First-principles data

formula; space group; system; method; remark; F 1s XPS chemical shift vs. F on the O site (q = +1) [eV]; initial-state term of ΔE_B(F 1s) (reference: F on the O site, defect charge +1) [eV]; final-state screening term in ΔE_B(F 1s) relative to F_O(q = +1) [eV]
bixbyite In2O3; Ia-3; F on O's site next to N on O's site, charge 0, atom: F with 4 In at 2.24 to 2.53 Å, 4 O at 2.68 to 2.87 Å and 1 N at 2.88 Å, part of the defect; r²SCAN ΔSCF; such values missed their lab check, which had only other elements; -0.62; -0.60; -0.02